Calculated properties

rev-vdW-DF2//r2SCAN+rVV10 gives the reaction O-H* + InMe3 → O-InMe2* + CH4 (first ligand exchange) on dried amorphous SiO2, with strained, exposed Si and 1.4 free OH per nm² (1.45 nm² supercell) (remark: r2SCAN+rVV10 missed its lab check on barriers; may bind too strongly, as part of the slab is held; one patch of a glass that a learned potential made) a forward barrier from the adsorbed state of 0.44 eV and an overall ΔE‡ including the desorption step (greatest rise from any state to any that follows it) of 0.44 eV.
r2SCAN meta-GGA predicts that a Ga atom (bonded to 5 O; to 4 O without the defect; 3.51 Å from the defect) at an O vacancy (charge +2; the missing O was bonded to 3 Ga; nearest metals Ga at 1.9 Å, Ga at 2.4 Å, Ga at 2.7 Å, Ga at 3.0 Å and Ga at 3.2 Å) in amorphous-phase Ga$_{2}$O$_{3}$ (remark: such values missed their lab check; a learned potential made the glass) has a ⁷¹Ga quadrupole coupling C_Q (eQV_zz/h) of -19.2 MHz and a η$_{Q}$ of 0.84.
B3LYP-D4/C-PCM with no outer waters gives the [Ti(SO$_{4}$)(H$_{2}$O)$_{5}$]⁺ cation in water (octahedral, doublet, ligand bound by 1 sulfuryl O; ligand, in any protonation state: sulfate) an O-H bond distance (most positive H) of 0.973 Å, a zero-point energy (ZPE) of 372.3 kJ mol⁻¹ and a CN of Ti of 6.
RPBE on r2SCAN geometries predicts that Re hopping between interstitial positions in tetragonal Ta$_{4}$N$_{5}$ (tantalum nitride) (I4/m) (remark: not checked against measurements; a lower path may be missing) has an activation energy for migration in three dimensions of 4.45 eV and a formation energy of the highest transition state for Re migration, referenced to bulk Re of 8.35 eV.